Computed values

Bi₃Sn₂Au₆Sb in Amm2, No. 38
functional: PET-OMAD-S (machine-learned potential)
E_f: -0.01 eV/atom

W₂GeSi₃ in P2₁/m, No. 11
functional: PET-OMAD-S (machine-learned potential)
lowest optical-branch frequency at the BZ center (negative for an imaginary mode): 130.3 cm⁻¹